Calculated properties

* amorphous InGaZnO₄ (a-InGaZnO₄), O atom (neighbours Ga at 1.83 Å (which has 4 O), In at 2.11 Å (6 O), In at 2.18 Å (6 O), In at 2.27 Å (6 O)), quenched, defect-free, sample ID 5, 1 eV broadening applied, energy calibrant: measured ZnO peak: r2SCAN with half a core hole (remark: not checked against measurements; a learned potential made the glass) O K-edge absorption cross section at the 1st of 2 peaks 0.86 Mb, O K-edge absorption cross section at the 2nd of 2 peaks 1.19 Mb
* amorphous In-Ga-Zn oxide (In:Ga:Zn = 4:2:3), O atom (neighbours In at 2.11 Å (which has 5 O), In at 2.14 Å (6 O), In at 2.18 Å (5 O); 2.56 Å from the defect) at an O vacancy (charge +2; the missing O was bonded to 1 In, 2 Ga and 1 Zn; nearest metals In at 2.2 Å, Ga at 2.2 Å, Ga at 2.4 Å, Zn at 3.1 Å and Ga at 3.2 Å), 1 eV broadening, energy scale calibrated to ZnO's measured peak: r2SCAN with half a core hole (remark: not checked against measurements; a learned potential made the glass; the structure isn't a minimum in HSE06) O K-edge absorption cross section at the 1st of 2 peaks 1.36 Mb, O K-edge absorption cross section at the 2nd of 2 peaks 0.99 Mb
* amorphous In-Ga-Zn oxide (In:Ga:Zn = 4:1:1), O atom (neighbours Ga at 1.81 Å (which has 4 O), In at 2.18 Å (6 O), In at 2.20 Å (5 O); 2.52 Å from the defect) at an O vacancy (charge +2; the missing O was bonded to 3 In and 1 Ga; nearest metals In at 2.2 Å, Ga at 2.2 Å, In at 2.4 Å, In at 2.7 Å and Zn at 3.0 Å), 1 eV broadening, energy scale calibrated to ZnO's measured peak: LAK with a full core hole on r2SCAN geometries (remark: not checked against measurements; a learned potential made the glass; includes a lasting rearrangement of the glass) O K-edge absorption cross section at the 1st of 3 peaks 0.85 Mb, O K-edge absorption cross section at the 2nd of 3 peaks 0.89 Mb, peak absorption cross section σ_peak at the oxygen K edge (3rd peak out of 3) 0.34 Mb
* amorphous multicomponent oxide with In, Ga and Zn cations in a mole ratio of 1:3:2, O atom (of a hydroxyl; neighbours Ga at 1.89 Å (which has 4 O), Zn at 2.10 Å (4 O); H at 0.970 Å; 0.97 Å from the defect) at interstitial H (charge +1; as a hydroxyl; nearest metals Ga at 2.3 Å, Zn at 2.4 Å, Ga at 3.3 Å, Zn at 3.3 Å and Zn at 3.4 Å), spectrum broadened by 1 eV, photon energies calibrated using the experimental ZnO peak: r2SCAN with a full core hole (remark: not checked against measurements; a learned potential made the glass) O K-edge absorption cross section at the 1st of 2 peaks 1.89 Mb, O K-edge absorption cross section at the 2nd of 2 peaks 0.49 Mb
* amorphous multicomponent oxide with In, Ga and Zn cations in a mole ratio of 1:2:1, O atom (neighbours Ga at 1.82 Å (which has 4 O), Zn at 1.92 Å (4 O), Zn at 1.93 Å (4 O)), quenched configuration 2, free of defects, after an energy-lowering rearrangement, broadening width 1 eV, measured ZnO peak used as the energy calibration standard: r2SCAN with a full core hole (remark: not checked against measurements; a learned potential made the glass) O K-edge absorption cross section at the 1st of 3 peaks 1.12 Mb, O K-edge absorption cross section at the 2nd of 3 peaks 0.84 Mb, peak absorption cross section σ_peak at the oxygen K edge (3rd peak out of 3) 0.50 Mb
* amorphous multicomponent oxide with In, Ga and Zn cations in a mole ratio of 5:1:3, O atom (neighbours Ga at 1.87 Å (which has 4 O), Zn at 2.00 Å (4 O), In at 2.15 Å (5 O), In at 2.43 Å (6 O)), quenched, defect-free, sample ID 2, 1 eV broadening applied, energy calibrant: measured ZnO peak: r2SCAN with a full core hole (remark: not checked against measurements; a learned potential made the glass) O K-edge absorption cross section at the 1st of 2 peaks 1.29 Mb, O K-edge absorption cross section at the 2nd of 2 peaks 0.32 Mb
* amorphous In-Ga-Zn oxide (In:Ga:Zn = 1:1:4), O atom (neighbours Zn at 1.93 Å (which has 4 O), Zn at 1.94 Å (4 O), Zn at 1.97 Å (4 O), Zn at 2.08 Å (5 O)), defect-free, quenched sample 1, 1 eV broadening, energy scale calibrated to ZnO's measured peak: r2SCAN with half a core hole (remark: not checked against measurements; a learned potential made the glass) O K-edge absorption cross section at the 1st of 4 peaks 1.01 Mb, O K-edge absorption cross section at the 2nd of 4 peaks 1.09 Mb, peak absorption cross section σ_peak at the oxygen K edge (3rd peak out of 4) 0.57 Mb, O K-edge NEXAFS peak height (absolute cross section, 4th of 4 peaks) 0.52 Mb
* amorphous multicomponent oxide with In, Ga and Zn cations in a mole ratio of 3:1:2, O atom (neighbours Zn at 1.86 Å (which has 3 O), In at 2.17 Å (5 O), In at 2.21 Å (5 O), Zn at 2.35 Å (5 O)), quenched, defect-free, sample ID 3, 1 eV broadening applied, energy calibrant: measured ZnO peak: r2SCAN with half a core hole (remark: not checked against measurements; a learned potential made the glass) O K-edge absorption cross section at the 1st of 2 peaks 1.16 Mb, O K-edge absorption cross section at the 2nd of 2 peaks 0.90 Mb
* non-crystalline In-Ga oxide of metal composition In:Ga = 1:1, O atom (of a hydroxyl; neighbours In at 2.18 Å (which has 6 O), In at 2.22 Å (6 O), In at 2.38 Å (7 O); H at 0.980 Å; 0.98 Å from the defect) at interstitial H (charge +1; as a hydroxyl; nearest metals In at 2.6 Å, In at 2.7 Å, In at 2.7 Å, In at 3.0 Å and Ga at 3.0 Å), spectrum broadened by 1 eV, photon energies calibrated using the experimental ZnO peak: r2SCAN with a full core hole (remark: not checked against measurements; a learned potential made the glass; includes a lasting rearrangement of the glass) O K-edge absorption cross section at the 1st of 3 peaks 1.26 Mb, O K-edge absorption cross section at the 2nd of 3 peaks 1.13 Mb, peak absorption cross section σ_peak at the oxygen K edge (3rd peak out of 3) 0.29 Mb
* non-crystalline In-Zn oxide of metal composition In:Zn = 1:3, O atom (neighbours Zn at 1.89 Å (which has 4 O), Zn at 2.02 Å (4 O), In at 2.10 Å (6 O), Zn at 2.14 Å (4 O)), quenched, defect-free, sample ID 1, 1 eV broadening applied, energy calibrant: measured ZnO peak: r2SCAN with a full core hole (remark: not checked against measurements; a learned potential made the glass) O K-edge absorption cross section at the 1st of 3 peaks 1.24 Mb, O K-edge absorption cross section at the 2nd of 3 peaks 0.78 Mb, peak absorption cross section σ_peak at the oxygen K edge (3rd peak out of 3) 0.50 Mb
* amorphous multicomponent oxide with In, Ga and Zn cations in a mole ratio of 1:1:2, O atom (neighbours Ga at 1.82 Å (which has 4 O), Zn at 1.92 Å (4 O), Zn at 1.95 Å (3 O); 3.47 Å from the defect) at an O vacancy (charge 0; the missing O was bonded to 2 In and 2 Zn; nearest metals Zn at 1.7 Å, In at 2.2 Å, In at 2.6 Å, Zn at 3.0 Å and Ga at 3.1 Å), spectrum broadened by 1 eV, photon energies calibrated using the experimental ZnO peak: LAK with a full core hole on r2SCAN geometries (remark: not checked against measurements; a learned potential made the glass) O K-edge absorption cross section at the 1st of 2 peaks 0.83 Mb, O K-edge absorption cross section at the 2nd of 2 peaks 1.00 Mb
* amorphous multicomponent oxide with In, Ga and Zn cations in a mole ratio of 3:1:1, O atom (neighbours In at 2.09 Å (which has 5 O), In at 2.17 Å (5 O), In at 2.19 Å (5 O); 2.44 Å from the defect) at an O vacancy (charge +2; the missing O was bonded to 4 In; nearest metals In at 2.3 Å, In at 2.4 Å, In at 2.5 Å, In at 2.6 Å and In at 3.6 Å), spectrum broadened by 1 eV, photon energies calibrated using the experimental ZnO peak: r2SCAN with a full core hole (remark: not checked against measurements; a learned potential made the glass) O K-edge absorption cross section at the 1st of 3 peaks 0.93 Mb, O K-edge absorption cross section at the 2nd of 3 peaks 0.96 Mb, peak absorption cross section σ_peak at the oxygen K edge (3rd peak out of 3) 0.39 Mb
* amorphous multicomponent oxide with In, Ga and Zn cations in a mole ratio of 2:1:1, O atom (neighbours Ga at 1.80 Å (which has 4 O), Ga at 1.81 Å (4 O), In at 2.60 Å (6 O)), quenched, defect-free, sample ID 2, 1 eV broadening applied, energy calibrant: measured ZnO peak: LAK with a full core hole on r2SCAN geometries (remark: not checked against measurements; a learned potential made the glass) O K-edge absorption cross section at the 1st of 3 peaks 0.97 Mb, O K-edge absorption cross section at the 2nd of 3 peaks 0.65 Mb, peak absorption cross section σ_peak at the oxygen K edge (3rd peak out of 3) 0.50 Mb
* amorphous multicomponent oxide with In, Ga and Zn cations in a mole ratio of 2:2:1, O atom (neighbours Ga at 1.83 Å (which has 4 O), In at 2.24 Å (6 O), In at 2.24 Å (6 O)), quenched, defect-free, sample ID 2, 1 eV broadening applied, energy calibrant: measured ZnO peak: LAK with a full core hole on r2SCAN geometries (remark: not checked against measurements; a learned potential made the glass) O K-edge absorption cross section at the 1st of 3 peaks 1.35 Mb, O K-edge absorption cross section at the 2nd of 3 peaks 0.68 Mb, peak absorption cross section σ_peak at the oxygen K edge (3rd peak out of 3) 0.33 Mb